Simulation summary

compound	symmetry	method	remark	result
RbSb4O6I	P6/mmm	HSE06	-	E_form -1.32 eV per atom
Hg3Rb2Se4	Ibam	PBE	-	V/N 32.8 A^3/atom
Ta3NdS6	P6322	PBE	-	mass density 6.95 g/cc; formation energy with respect to competing phases -69 meV atom⁻¹
CuMnP	F-43m	r2SCAN+rVV10	-	V/N 14.4 A^3/atom
CuTm2O4	Cmce	r²SCAN	4f moments left out	total magnetic moment per atom 0.00 μB per atom
CaIrO3-type NiNaF3	-	r²SCAN	-	mass density 4.20 g/cc; formation energy with respect to competing phases 15 meV atom⁻¹; energy of cohesion 4.23 eV per atom
monoclinic double perovskite MnNiLu2O6	-	r²SCAN	-	E_form -2.83 eV per atom
InZnAu4Y2	R-3m	r²SCAN	-	mass density 11.73 g/cc; energy of cohesion 3.94 eV per atom; DOS at the Fermi level 0.415 per eV per atom